Calculated properties

1. Ca4NiS6 (space group R-3c): DFT-PBEsol (remark: doubtful: the gap is so narrow that the bands may be inverted) m_h* (harmonic average over directions) 0.606 m_0
2. MgNb2O5 (space group Cmcm): DFT (LDA) (remark: doubtful: it includes the strain energy of another functional's geometry) formation energy from the elements -2.90 eV per atom
3. ScHf2VC4 (space group P2/m), on the lattice of ScHf2TaC4: DFT-PBEsol density of states within about 0.2 eV of the Fermi energy 0.207 states/eV per atom
4. monoclinic F8 I1 O2 Sb1 (space group P2_1/c, No. 14): PET-MAD-S 1.6+D3(BJ) (machine-learned potential) lowest q = 0 optical phonon frequency ν_opt (minus sign if imaginary) 37.19 cm-1
5. tetragonal As2 Mo1 Ni9 (space group P4/mmm, No. 123), biaxially strained by +1.2% in the (110) plane: DFT (r2SCAN) ε_zz (z normal to the (110) plane) -1.064 %
6. HfPdCu (space group I4mm): DFT-PBEsol formation energy from the elements -0.54 eV per atom
7. trigonal Al3 As3 In1 Sb1 (space group P3m1, No. 156), in the GaAl3SbAs3 lattice: DFT (r2SCAN) mean NN distance 2.469 Å, ⟨d⟩ from the In site to its 4 NNs 2.566 Å
8. L12 VRh3, (111) plane strained biaxially by +2.4%, remaining dimensions unchanged: DFT (LDA) density of states within about 0.2 eV of the Fermi energy 0.621 states/eV per atom, average v_F 4.720 10⁵ m/s, E(ε) − E(0) 32.77 meV per atom, direction-averaged in-plane stress σ_ip (positive for tension) 15.86 GPa